DFT results

## LaAgN (P4/nmm, tetragonal)
PET-MAD-S 1.6 (machine-learned potential) results
remark: without LO-TO splitting
top zone-centre optical mode: 386 cm^-1

## MgY2HfO6 (R-3)
r²SCAN results
remark: without LO-TO splitting
top zone-centre optical mode: 710 cm^-1